Formula & Symmetry & Method & Elastic shear modulus [GPa] & Modulus of elasticity [GPa] & Transverse contraction ratio & Volumetric mass density [g/cm3] & Bulk modulus under hydrostatic loading [GPa] & Universal anisotropy & measured \\
\hline
Ruddlesden-Popper SrLa2Al2O7 & I4/mmm & r2SCAN meta-GGA & 97.4 & 247 & 0.27 & 6.09 & 176 & 0.59 & shear modulus = 100 GPa, Poisson's ratio = 0.203, bulk modulus = 137 GPa \\
β-YF3 & - & r2SCAN meta-GGA & 55.5 & 145 & 0.30 & 5.06 & 116 & 0.94 & density = 5.069 g/cm³ \\
IrO2 & P42/mnm & r2SCAN meta-GGA & 109 & 291 & 0.34 & 11.7 & 292 & 3.4 & density = 11.66 g/cm³ (tetragonal) \\
Sr3N2 & #206 & r2SCAN meta-GGA & 23.7 & 62.1 & 0.31 & 4.20 & 54.8 & 0.03 & - \\
VZn3Ga3 & #166 & r2SCAN meta-GGA & 64.1 & 160 & 0.25 & 6.96 & 105 & 0.35 & - \\
Ca2Fe3Sb(PO4)6 & #146 & r2SCAN+U & 56.1 & 143 & 0.28 & 3.35 & 107 & 0.06 & - \\
ordered Ba2.5Sr0.5Mg2 & #123 & r2SCAN meta-GGA & 10.0 & 24.2 & 0.22 & 3.15 & 14.2 & 0.85 & - \\
NbRhSb & #216 & r2SCAN meta-GGA & 46.1 & 126 & 0.37 & 8.89 & 164 & 0.00 & - \\
SrMg5In2 & #71 & r2SCAN meta-GGA & 21.9 & 55.0 & 0.25 & 3.42 & 37.2 & 1.0 & - \\
Hf6Pd7Ga16 & #225 & r2SCAN meta-GGA & 52.3 & 139 & 0.33 & 10.3 & 136 & 0.06 & - \\
CuNiFe4O8 & #12 & r2SCAN+U & 70.9 & 189 & 0.34 & 5.36 & 193 & 0.30 & Cu0.5Ni0.5Fe2O4 (alloy, spinel, Fd-3m): density = 5.36 g/cm³ (ceramic, 298 K, X-ray density, X-ray diffraction) \\
Sc2Al2Ge2C & #139 & r2SCAN meta-GGA & 70.8 & 174 & 0.23 & 4.43 & 108 & 0.27 & - \\
HfTaMnFe & F-43m & r2SCAN meta-GGA & 110 & 282 & 0.28 & 13.4 & 216 & 0.56 & - \\
Sc4Fe3Ga16 & #123 & r2SCAN meta-GGA & 52.1 & 132 & 0.27 & 6.48 & 94.2 & 0.23 & - \\
HfPdCu2 & #59 & r2SCAN meta-GGA & 49.0 & 134 & 0.36 & 11.7 & 162 & 0.88 & - \\
TaNb6Au & #38 & r2SCAN meta-GGA & 53.5 & 146 & 0.37 & 10.9 & 186 & 0.11 & - \\
Y2CoZn16 & #160 & r2SCAN meta-GGA & 55.9 & 140 & 0.26 & 7.32 & 96.0 & 0.05 & - \\
ScNb2 & #139 & r2SCAN meta-GGA & 33.3 & 90.2 & 0.36 & 6.35 & 104 & 2.0 & - \\
Sr2PdGe2 & #12 & r2SCAN meta-GGA & 25.6 & 65.7 & 0.28 & 5.47 & 48.3 & 0.36 & - \\
pyrochlore Ho2Ru2O7 & - & r2SCAN meta-GGA & 99.0 & 257 & 0.30 & 8.28 & 215 & 0.00 & - \\
Ti4NiZn & #123 & r2SCAN meta-GGA & 58.9 & 154 & 0.31 & 5.72 & 134 & 1.4 & - \\
MgAl4 & #87 & r2SCAN meta-GGA & 35.4 & 92.2 & 0.30 & 2.58 & 77.2 & 0.38 & - \\
SrAl2TeO6 & C2/c & r2SCAN meta-GGA & 47.0 & 117 & 0.24 & 4.35 & 70.7 & 1.4 & - \\
La4Au2N & #139 & r2SCAN meta-GGA & 22.0 & 59.9 & 0.36 & 8.30 & 69.8 & 0.51 & - \\
TiNb4Rh5 & P4/mmm & r2SCAN meta-GGA & 81.9 & 220 & 0.34 & 10 & 230 & 1.1 & - \\
Hf2MoSn & #123 & r2SCAN meta-GGA & 59.9 & 158 & 0.32 & 12 & 144 & 0.36 & - \\
GaTaO4 & #65 & r2SCAN meta-GGA & 110 & 283 & 0.28 & 8.01 & 206 & 1.8 & - \\
Tb12Os5C15 & #189 & r2SCAN meta-GGA & 67.8 & 173 & 0.27 & 9.95 & 126 & 0.67 & - \\
GeO2 & #46 & r2SCAN meta-GGA & 15.7 & 39.8 & 0.27 & 3.01 & 20.7 & 2.9 & GeO2 (amorphous): Young's modulus = 43.1 GPa; GeO2 (amorphous, vitreous): Poisson's ratio = 0.197 (298 K); GeO2 (rutile structure, P42/mnm): shear modulus = 150.8 GPa (298 K, isotropic average), density = 6.279 g/cm³ (298 K); GeO2 (rutile, P42/mnm): bulk modulus = 257.6 GPa (ultrasonics) \\
Sc4Cu2AuGa & #166 & r2SCAN meta-GGA & 43.5 & 114 & 0.31 & 6.60 & 99.0 & 1.1 & - \\
TaRhAl2 & #123 & r2SCAN meta-GGA & 100 & 254 & 0.27 & 9.45 & 186 & 0.70 & - \\
Ag3PO4 & #31 & r2SCAN meta-GGA & 8.7 & 24.9 & 0.44 & 6.29 & 63.5 & 14 & Ag3PO4 (P-43n): density = 6.37 g/cm³ \\